Computed values

compound  space group  theory  ΔE$_{valley}$ (VBM, r2SCAN) [meV]
orthorhombic Ga$_{9}$Sb$_{7}$H$_{2}$Te$_{2}$  Amm2, no. 38  r²SCAN with spin-orbit coupling  0.000
monoclinic potassium germanium iodide (KGeI$_{3}$)  Cc, no. 9  r²SCAN with spin-orbit coupling  10
cubic NaYOsH$_{6}$  F$\bar{4}$3m, no. 216  r²SCAN with spin-orbit coupling  484
orthorhombic GaHTe  Cmc2$_{1}$, no. 36  r²SCAN with spin-orbit coupling  0.000
rhombohedral Rb$_{3}$SnBiH$_{2}$  R3m, no. 160  r²SCAN with spin-orbit coupling  0.000
rhombohedral AuSiP  R3m, no. 160  r²SCAN with spin-orbit coupling  0.000
orthorhombic InHSeS  Cmc2$_{1}$, no. 36  r²SCAN with spin-orbit coupling  0.000
defect chalcopyrite HgAl2Se4  I-4  r²SCAN with spin-orbit coupling  0.000
tetragonal cuprous mercuric iodide  -  r²SCAN with spin-orbit coupling  0.000
cubic K$_{3}$TlCl$_{4}$  Pm$\bar{3}$m, no. 221  r²SCAN with spin-orbit coupling  0.000
half-Heusler YNiBi  F$\bar{4}$3m, no. 216  r²SCAN with spin-orbit coupling  0.000
KNa2Sb  Fm-3m  r²SCAN with spin-orbit coupling  0.000
cubic NaLi$_{2}$Sb  Fm$\bar{3}$m, no. 225  r²SCAN with spin-orbit coupling  0.000